Calculated properties

| Compound | Space group | System | Method | Remark | Result |
|---|---|---|---|---|---|
| Ga5Al2As6Sb | #160 | - | HSE06 | - | computed widest gap near the Fermi level 0.646 eV; computed gap between filled and empty levels 0.646 eV |
| hcp Al | #194 | substitutional Hg atom, substituted fraction x = 1/48 | AM05 | doubtful: it includes the strain energy of another functional's geometry | substitution energy 0.6 eV |
| LiNbO2 | P63/mmc | Co substituting for Nb, 5.56% Co | HISS | - | computed gap between filled and empty levels 0.599 eV; net spin moment of the cell 4 μB; largest spin moment on one atom 2.440 μB |
| W2V2S5Te3 | #6 | - | rev-vdW-DF2 | - | computed band gap 0.0 eV |
| In3Sn3Se8 | #166 | Cl dopant on a Se site (next to 1 In and 3 Sn), substituted fraction x = 1/16 | r2SCAN | - | lattice constant a 8.064 Å; lattice constant c 21.49 Å; mean distance from the doped site to its 4 nearest neighbours 3.091 Å; change in volume per atom -0.182 % |
| Nb4GeC2Sb(11-20) slab | #187 | thickness t = 4.9 Å | HSE06 | - | computed band gap 0.0 eV |
| VMoSi2Ge2 | #39 | - | r2SCAN | - | transverse speed of sound in a polycrystal 4.603 km/s; elastic Debye temperature 628.2 K |
| Cs2AsP2 | #12 | - | vdW-DF3-opt1 | - | volume 35 Å³/atom |
| CaPtSiGe2 | #107 | - | PBEsol | - | elastic constant C33 147.9 GPa; elastic constant C44 38.70 GPa; Poisson's ratio (Hill average) 0.350; longitudinal speed of sound in a polycrystal 4.448 km/s; transverse speed of sound in a polycrystal 2.136 km/s; elastic Debye temperature 269.1 K |
| stannite Cu2HgGeS4 | I-42m | (100) surface, 5.5 Å film | r2SCAN | - | ionization energy 5.8 eV |
| Ag2SiTe3 | Cmc21 | (010) surface, 3.8 Å film | mTASK | - | electron affinity 3.3 eV |
| TbTiSi | #129 | neutral Si-on-Ti antisite, 24-atom simulation cell, with respect to the elemental phases | PBEsol | - | formation energy -0.2 eV |
| Ag2Cu4BiAsSe8 | Amm2 | - | HISS | - | volume 24 Å³/atom |
| Rb2K2BeAs2 | - | (11-20) slab, thickness ≈ 8 Å, indices referred to the ordered cell, Zn substituted for the outermost Be | HSE06 | - | electron affinity 2.3 eV |
| CdGaAsS(11-20) slab | #160 | thickness t = 12.1 Å | HSE06 | - | computed smallest direct gap 2.040 eV |
| Ca2Ni3CuGa4 | P-4m2 | neutral Cu-on-Ni antisite (5-fold site), 30-atom cell | r²SCAN+rVV10 | - | density of states within about 0.4 eV of the Fermi level 0.524 states/eV per atom |